LaAuGa5 (space group P4/mmm), neutral gold vacancy defect, 28-atom supercell
functional: LDA
density of states within about 0.4 eV of the Fermi level: 0.448 states/eV per atom

Ba3Au2Ge4, (001) surface slab, thickness ≈ 9 Å, indices referred to the ordered cell, La substituted for the outermost Ba
functional: HSE
density of states within about 0.2 eV of the Fermi level: 0.577 states/eV per atom